Simulation summary

WMo14Cr in P4/mmm by r2SCAN -> mean Bader basin volume V_Bader of W 16.8 Å3, mean Bader basin volume V_Bader of Mo 15.6 Å3, mean Bader basin volume V_Bader of Cr 12.0 Å3
Nb6RhPd in I4/mmm by r2SCAN -> mean Bader basin volume V_Bader of Nb 16.2 Å3, mean Bader basin volume V_Bader of Rh 20.3 Å3, mean Bader basin volume V_Bader of Pd 19.3 Å3